Simulation summary

[r2SCAN on r2SCAN+rVV10 geometries] free film of brookite (Pbca) TiO2, bare, from bulk and surface energies alone (remark: the same calculation in r2SCAN+rVV10 missed its lab check; probably wrong, as the bulk phases come out in the wrong order): thickness above which it is more stable than the rutile (P42/mnm) phase (at that phase's density) = 3.8 nm